According to rev-vdW-DF2, tetragonal lanthanum nickel arsenide (LaNiAs) [I4₁md, no. 109] has a calculated VBM–CBM gap of 0.00 eV.
According to DFT (PBEsol), Hf3Fe2Ni [P4/mmm] (+2% uniaxial strain along [100]) has a softest optical mode frequency at q = 0 (negative if unstable) of 60.71 cm-1.
At the MS1 level, tetragonal beryllium cadmium sulfide (BeCd₃S₄) [I4̄2m, no. 121] shows a cell volume per atom of 22.3 Å^3/atom.
According to EV93, monoclinic strontium lanthanum niobium oxide (Sr₂LaNbO₆) [C2/m, no. 12] has a direction-averaged hole mass mh (harmonic mean) of 3.565 m0.